Simulation summary

formula	space group	method	result
CaPd<sub>9</sub>In<sub>2</sub>	P4/mmm	r²SCAN	nearest neighbours (Pd–Pd) 2.79 Å; nearest neighbours (Pd–In) 2.81 Å; nearest neighbours (Ca–Pd) 2.85 Å
MgNi<sub>4</sub>B	P6/mmm	r²SCAN	nearest neighbours (Ni–B) 1.97 Å; nearest neighbours (Ni–Ni) 2.41 Å; nearest neighbours (Mg–B) 2.78 Å; nearest neighbours (Mg–Ni) 2.78 Å
Ca<sub>2</sub>Pt<sub>6</sub>SnB	R-3m	r²SCAN	nearest neighbours (Pt–B) 2.08 Å; nearest neighbours (Pt–Sn) 2.64 Å; nearest neighbours (Ca–Pt) 3.05 Å
KCrP2S7	C2	r²SCAN	nearest neighbours (P–S) 2.01 Å; nearest neighbours (Cr–S) 2.41 Å; nearest neighbours (K–S) 3.37 Å
SmRb₃Cl₆	P2₁/c	r2SCAN+rVV10	nearest neighbours (Sm–Cl) 2.69 Å; nearest neighbours (Rb–Cl) 3.17 Å
C24H32N8O6S2	P-1	r2SCAN+rVV10	nearest neighbours (H–N) 1.01 Å; nearest neighbours (C–H) 1.08 Å; nearest neighbours (C–N) 1.33 Å; nearest neighbours (C–O) 1.35 Å; nearest neighbours (C–C) 1.36 Å; nearest neighbours (O–S) 1.45 Å
Na<sub>4</sub>LaY<sub>3</sub>Te<sub>8</sub>	R-3m	r2SCAN+rVV10	nearest neighbours (Y–Te) 3.10 Å; nearest neighbours (Na–Te) 3.16 Å; nearest neighbours (La–Te) 3.19 Å
ordered YIn<sub>0.8</sub>Ga<sub>0.2</sub>	P4/mmm	r²SCAN	nearest neighbours (Y–Ga) 3.12 Å; nearest neighbours (Y–In) 3.24 Å